First-principles data

| crystal | space group | functional | C-p PDOS at E_F [per eV per atom of any kind] |
|---|---|---|---|
| DyB2C2 | P4/mbm, no. 127 | DFT-r2SCAN | 0.026 |
| Hf2SnC MAX phase | P63/mmc | DFT-r2SCAN | 0.016 |
| LaBe2C2 | P4/mbm, no. 127 | DFT-r2SCAN | 0.404 |
| ScBe2C2 | P-3m1, no. 164 | DFT-r2SCAN | 0.252 |